AuSn2Sb [R3m] by r2SCAN+rVV10 -> σ_abs/V for a small spherical nanoparticle in water at λ = 400–700 nm 9.6 μm²/μm³, σ_abs/V for a small spherical nanoparticle in water at λ = 700–1350 nm 2.4 μm²/μm³